First-principles data

Formula  Case  Method  Result  experiment
bixbyite In2O3  -  DFT-r2SCAN  formation energy -1.85 eV atom⁻¹  formation enthalpy -926 kJ/mol (bixbyite)
O2Si  slab cut parallel to the (0001) plane, ~7 Å thick  HSE06@PBE  calculated lowest direct bandgap 5.451 eV  -